Within r2SCAN, CaZn4 (I4/mmm) is found to have an interband part of Im ε(ω) at a photon energy of 3 eV of 4.7 and an interband part of Im ε(ω) at a photon energy of 5 eV of 4.5. Within r2SCAN, La2CoCuGe4 (Amm2) is found to have a density of electronic states at ε_F of 0.42 per eV per atom.